Na2LiBiO4 [P2/c] was studied in an optimally tuned hybrid with spin-orbit coupling, where its computed band gap equals 3.52 eV. Zn2Ag2Li2GeSiO8 [P2_1, #4] was studied in HSE, where its computed band gap equals 2.73 eV.